DFT results

Rb3SbTe3 (R3m) by r2SCAN -> formation energy from the elements -0.92 eV per atom
MgZnSSe (P4/mmm) by MS-B86bl -> formation energy from the elements -0.84 eV per atom
intermetallic Zr4PdAg (P4/mmm) by HSE06 -> formation energy from the elements -0.34 eV per atom
W2CrS4Se2 (P3m1) by HSE06 (remark: doubtful: it includes the strain energy of another functional's geometry) -> formation energy from the elements -0.63 eV per atom
BAl2As3 (P3m1) by PET-OMAD-S+D3(BJ) (machine-learned potential) -> formation energy from the elements -0.05 eV per atom
HgZn3Se2Te2 (R3m) by r2SCAN -> formation energy from the elements -0.53 eV per atom
Lu2BiSbO6 (R3) by GAM (remark: doubtful: it includes the strain energy of another functional's geometry) -> formation energy from the elements -2.11 eV per atom
ZnAl2SnAs4 (I-42m) by r2SCAN -> formation energy from the elements -0.44 eV per atom
intermetallic TiRhZn (P4mm) by r²SCAN+rVV10 -> formation energy from the elements -0.58 eV per atom
calcium cadmium phosphide (Ca3Cd2P4) (C2/m) by rVV10 (remark: doubtful: it includes the strain energy of another functional's geometry) -> formation energy from the elements -0.78 eV per atom
tungsten ruthenium nitride (WRuN) (C2/m) by LDA (remark: doubtful: it includes the strain energy of another functional's geometry) -> formation energy from the elements -0.30 eV per atom
scandium copper aluminum silicide (Sc3CuAl3Si2) (P-62m) by PBEsol -> formation energy from the elements -0.67 eV per atom
zirconium niobium silicide (ZrNbSi2) (P21/m) by HSE06 -> formation energy from the elements -0.83 eV per atom
cesium rubidium gold bromide (Cs5RbAu2Br4) (C2) by PBEsol -> formation energy from the elements -1.30 eV per atom
silver cadmium aluminum sulfide (AgCd2AlS4) (I-42m) by PET-MAD-S 1.6 (machine-learned potential) -> formation energy from the elements -0.89 eV per atom
Ga2Al2AsSb3 (P3m1) by optPBE-vdW -> formation energy from the elements -0.20 eV per atom